Simulation summary

compound  symmetry  functional  rigidity modulus [GPa]  Young modulus [GPa]
Mo4SiP3  P-6m2  r2SCAN  132  330
orthorhombic Lu1 Pb2 S4 Tl1  #65  r2SCAN+rVV10  32  82